- monoclinic Hf2Cu2In2Se5S (Pm): PET-OMat-S (machine-learned potential) cell volume per atom 24.4 Å3/atom